In2CdPt9 (space group P-3m1) was studied in r²SCAN, where its formation energy equals -0.37 eV per atom.